Simulation summary

Within HSE06 hybrid DFT, a barium dopant on a rubidium site in RbTe (space group Pbam) (substituted fraction x = 1/16) (remark: doubtful: the cells may be in different spin or electronic states, so their differences needn't come from the stated change) is found to have a theoretical widest gap near the Fermi level of 1.281 eV.